DFT results

formula, symmetry, case, theory, result, experiment
tetragonal ScZnTlC₂, P4̄m2, at p = 5 GPa, DFT (PBE), volume change -7.536 %, -
6H-SiC, -, -, DFT (r2SCAN), length of lattice vector a 3.078 Å; lattice parameter c 15.10 Å; calculated density 3.225 g/cm^3; mean nearest-neighbour distance 1.885 Å, "a = 3.078, c = 15.102 Å (6H, X-ray diffraction), density = 3.21 g/cm³ (6H)"